First-principles data

r2SCAN, of the electrons alone, at long wavelengths gives BiSbO₃ (F-43m) a birefringence of 0.000 and a refractive index of 2.190.
r²SCAN gives YIr3GaSi (Imma) a formation energy from the elements of -0.89 eV atom⁻¹.
r2SCAN with spin-orbit coupling predicts that Ta2ReS6 (Cm) has a r2SCAN average energy separation of spin-split bands at the Fermi level of 45 meV.
r²SCAN predicts that La₂CF (R-3m) has a formation energy from the elements of -1.67 eV atom⁻¹.